r2SCAN-D4//ωB97X-D3(BJ) gives the gas-phase dissociative ionization e⁻ + AlH(SiH3) → AlH⁺ + SiH3 + 2 e⁻ (remark: not checked against measurements) a thermochemical threshold energy at 0 K of 9.74 eV. B3LYP-D4/C-PCM gives the second intermediate in the aqueous cleavage of the Ge-O bond of GeF3-OSiH3 (a cluster model of SiGe's oxide) by HF2⁻ (3 further explicit waters, etchant at 1 mol/L, associative path; at this point: adduct) a Ge-O distance (bond to the leaving group) of 1.885 Å. HSE06+rVV10 on r2SCAN+rVV10 geometries gives one Nb adatom on free-standing monolayer 1H-MoS2 with a 21.8° pentagon/heptagon tilt grain boundary (S-S bonded) (landing site, 120 atoms in the sheet supercell) (remark: the cell has a second, opposite boundary) a highest filled level relative to the vacuum (on the atom's side) of -6.00 eV and a lowest empty level relative to the vacuum (on the atom's side) of -5.45 eV. HSE06+D3(BJ)//r2SCAN+rVV10 predicts that a cluster of 4 Cu atoms on the 2×1-reconstructed Si(100) surface with one Cl adsorbed on each dimer atom (most stable configuration found, no reaction with the surface) (remark: the same calculation in r2SCAN+rVV10 missed its lab check; an atom lies within the surface; rests on an intact structure that is metastable against reacting with the surface) has a binding energy per atom against isolated adatoms (positive if bound) of 0.56 eV, a binding energy per atom against free atoms (positive if bound) of 2.36 eV and an energy to split into adsorbed clusters of 2 and 2 atoms of 1.13 eV. detailed balance with unit sticking on rev-vdW-DF2 predicts that CO2 adsorbed on Ir(111) (remark: this method missed its lab check on binding energies) has a log10 of the desorption rate constant in s⁻¹ (200 °C) of 12.3, a log10 of the desorption rate constant in s⁻¹ (300 °C) of 12.5 and a log10 of the desorption rate constant in s⁻¹ (400 °C) of 12.6. r2SCAN ΔSCF on r2SCAN+rVV10 geometries gives a surface Hf atom (bonded to 6 O, and to Cl of the adsorbate; 1.3 Å below the adsorbate-free surface's top heavy atom) beside intact adsorbed AlMe2Cl on clean m-HfO2(-111) (θ = 0.76 nm⁻²) (remark: its lab check passed, but had no case like this; its calibration, in a metal, may not carry over; less sure for a transition metal in a compound) a core-level Hf 4f7/2 binding energy (from the vacuum level of the adsorbate-free surface, calibrated to one measured line) of 21.70 eV. r2SCAN+rVV10 on rescaled rev-vdW-DF2 geometries gives N substituting for one Zr atom at a depth of 4.3 Å in Si-terminated ZrSi2(021) (axes c < a < b, N relaxes off the site) (remark: the same calculation in rev-vdW-DF2 missed its lab check on pure metals) a substitution energy (N taken from gaseous NH3 minus 3/2 H2, Zr returned to solid Zr) of 4.29 eV and a segregation energy (from the like site 4.6 Å deep, negative if this site is favored) of -0.47 eV. optB88-vdW//r2SCAN+rVV10 gives the reaction C6H6O3P* + H* → C6H6 + HO3P* at a full inhibitor layer of phenylphosphonic acid (bound by PhPO3H2 + OH* → PC6H6O3* + H2O; 3.6 per nm²) on a-Al2O3 (7.2 OH/nm²) (simulation cell cross-section 1.11 nm²) (remark: r2SCAN+rVV10 missed its lab check on layers' densities and losses; a higher saddle may lie on the way; one patch of a glass that a learned potential made; the slab has a lower form) an activation barrier of 2.78 eV. TASK predicts that interstitial H near the interface of SiO2 on Si(001) under 1.5% biaxial tension (8.2 Å from interface 1 into the Si, q = +1: bonded to 2 Si, q = -1: bonded to 1 Si) (remark: one site in one model; a metastable level in HSE06; the same calculation in HSE06 missed its lab check) has a transition level above valence band of Si (+1/0) of 0.50 eV and a transition level above valence band of Si (0/-1) of 0.56 eV. ωB97M-V/SMD//B3LYP-D4 gives the conversion of CH3C(O)OOH and GeF3(SnH3) to CH3COOH and GeF3(OSnH3) in an aqueous medium (pure water as a continuum only, non-dissociated solutes at 1 mol/L) (remark: checked against only a few measurements) a Gibbs energy of reaction at 25 °C of -322.1 kJ/mol and an electronic energy of reaction of -327.0 kJ/mol. CCSD(T)//PBE0-D3(BJ) gives the gas-phase reaction Cu(acac)(C2Me2) → Cu(acac) + butyne (C2Me2: 2-butyne, acac: acetylacetonato, butyne: 2-butyne) a bond dissociation enthalpy at 298 K of 164.3 kJ/mol. HSE06 on r2SCAN geometries predicts that a Zn atom (neighbours O at 1.89, 1.91, 1.99 and 2.14 Å; nearest metal Zn at 2.83 Å; 2.48 Å from the defect) at an O vacancy (charge +2; the missing O was bonded to 1 In and 2 Zn; nearest metals In at 2.2 Å, Zn at 2.4 Å, Zn at 2.5 Å, Ga at 2.7 Å and Ga at 2.8 Å) in InGaZnO4 (amorphous) (remark: such values missed their lab check; a learned potential made the glass) has a quadrupole coupling C_Q of ⁶⁷Zn of 28.6 MHz and a field-gradient asymmetry η of 0.27.